Calculated properties

Crystal & Space group & System & Method & Remark & Result \\
\hline
gas-phase reaction Sc(Me-amd)3 → Sc(Me-amd)2(CH3) + CH3NCNCH3 & - & Me-amd: N,N'-dimethylacetamidinate & transition-state theory on ωB97M(2)//PBE0-D3(BJ) with Lindemann falloff & the same calculation in ωB97M-V missed its lab check on main-group rates; the saddle lies below the separated products; a bond opens before this saddle, over an unknown barrier & log10 of an upper bound on the rate constant in s⁻¹ at 300 °C, in 100 Pa of N₂ -8.8 \\
an extra Cl atom in amorphous Ta75Si25 & - & in one cell, at the highest saddle of the easiest endless path, with nearby atoms Ta 2.31, Si 2.52, Ta 2.54, Ta 2.68, Ta 2.71 Å away & r²SCAN & a learned potential made the glass & ν_imag of Cl, frozen host, lowest of three modes 140 cm-1; median of the three chlorine vibration frequencies in the frozen-host approximation 210 cm-1; wavenumber of the highest of three localised chlorine modes in a rigid host 356 cm-1 \\
monoclinic hafnium oxide & - & Sr_Hf-N_O pair, charge-state-specific ground-state geometry & HSE06 & not checked against measurements & charge-state +3 relaxation volume, Fermi level pinned to the valence band edge 14.1 Å³; relaxation volume at charge +3, Fermi level at the bottom of the conduction band 14.3 Å³; linear strain dependence of the formation energy under in-plane biaxial tension on (001), defect charge +3, Fermi level pinned at the valence band edge -236 meV/%; formation energy strain slope, uniaxial tension ∥ [100], q = +3, E_F − E_VBM = 0 -40 meV/% \\
AlSb & F-43m & Sb on Al's site at the Sb core of the 90° Shockley partial, Burgers vector 1/6⟨112⟩, line along ⟨110⟩, glide plane (111), core structure: glide set, with the double-period reconstruction, one defect per 17.5 Å of line & r²SCAN & not checked against measurements & ε(+2/+1) − E_VBM in the bulk 0.28 eV; ε(+1/0) − E_VBM in the bulk 0.71 eV \\
non-crystalline SiOₓ of composition x = 1.5 (Si₄₄O₆₆ cell) & - & reaction Si-Si + H2 → Si-H + H-Si of one molecule with one Si-Si bond, a 2.36-Å bond chosen so that both the transition state and the product are low in energy, with 2 O and 2 Si on the attacked Si and 2 O and 2 Si on the leaving Si at 100°, 101° and 108° to the bond & r2SCAN+rVV10 & the glass is a bond-switching model; other bonds change too; the highest of 2 saddles & zero-point energy correction to the transition-state energy relative to the free gas and the empty glass 0.08 eV \\
amorphous SiO2 with 4.1 OH per nm² & - & band of the antisymmetric Si-O stretch of OH bonded to Si (mixed with the bend of OH bonded to Si; one mode per cell) at the reacting site before the step O-H* + HfCl4 → O-HfCl3* + HCl, 1.5 nm² cell & rev-vdW-DF2 & not checked against measurements; one small patch, and a learned potential made the glass & IR band intensity per simulation cell (electric field along the surface normal) 6.4 km/mol \\
Si(110) surface with all other sites capped by H & - & band of the Si-H stretch of SiH bonded to three Si (the lower in wavenumber of 2 such; one mode per cell) at the reacting site after the step GaCl3(g) → GaCl2* + Cl* (at two bonded surface atoms (bare Si and bare Si)), in-plane cell area of 1.3 nm² & GGA-PBEsol & not checked against measurements; the product may have lower forms; rough, from few k-points & total in-plane IR intensity per cell (both components added) 130 km/mol \\
titanium monosilicide (TiSi) & No. 62 & Arᵢ center, preferred site, Ar with 3 Ti and 1 Si as neighbors, host Si displaced from regular lattice positions & r²SCAN & - & energy quantum of the softest of the three localised argon vibrations with the host held fixed 31 meV; intermediate ħω of the three localized Ar modes in a rigid host lattice 32 meV; ħω_max of the three Ar modes (fixed host) 41 meV \\
beta-gallium oxide & - & Mg_Ga-Ge_Ga pair, charge-state-specific ground-state geometry & DD-r2SCAN & not checked against measurements & charge-state +1 relaxation volume, Fermi level pinned to the valence band edge 3.4 Å³; relaxation volume at charge +1, Fermi level at the bottom of the conduction band 10.6 Å³ \\
C3≡Si• dangling bond near the SiO₂/4H-SiC polar-face interfaces, model 3 & - & 0.6 Å into the 4H-SiC from interface 1, the Si face, (0001), of 4H-SiC against SiO2, total charge 0, reaction: Si-H → bare Si + H on a nearby anion & RPBE & one path at one site in one model; the same calculation in HSE06 missed its lab check & E_a (forward) 3.05 eV; E_TS − E_FS 0.00 eV; reaction energy, ΔE 3.04 eV \\
Mo(110) (clean surface) & - & Cl atom (bonded to 3 Mo of the surface; one of 3 alike) of reacted NbCl5 (split into Cl2Nb (on Mo) and 3 × Cl (on Mo)), 0.89 nm⁻² coverage & r2SCAN ΔSCF on r2SCAN+rVV10 geometries & not checked against measurements; other products may be lower & ΔE_B(Cl 2p3/2) + Φ(adsorbate-free surface), relative to the average over 5 Cl bonded to Nb in gaseous NbCl₅ -1.79 eV; initial-state part of the Cl 2p3/2 shift (relative to Cl bonded to Nb in gaseous NbCl5, a mean over 5 such atoms, after adding the adsorbate-free surface's work function) 0.73 eV; final-state (screening) part of the Cl 2p3/2 shift (relative to Cl bonded to Nb in gaseous NbCl5, a mean over 5 such atoms, after adding the adsorbate-free surface's work function) -2.52 eV \\
the gas-phase reaction TaMe5 + HF → TaMe4F + CH4 & - & - & transition-state theory on ωB97M-V//PBE0-D3(BJ) & not checked against measurements; the reactants first form a complex; the barrier from the reactants' complex may be much higher & decadic logarithm of the rate per molecule (s⁻¹) at T = 200 °C with 100 Pa of the co-reactant 3.2; decadic logarithm of the rate per molecule (s⁻¹) at T = 300 °C with 100 Pa of the co-reactant 3.1; decadic logarithm of the rate per molecule (s⁻¹) at T = 400 °C with 100 Pa of the co-reactant 3.0 \\